We ran r2SCAN+U on chromium molybdenum oxide (CrMoO4) [Pc] and found that its density is 5.58 g/cm³ and its energy above competing phases is 40 meV/atom.